{"formula": "Ca2CrWO6", "sg": "P2_1/c, #14", "xc": "r2SCAN+U+rVV10", "volume [Å³/atom]": 11.3}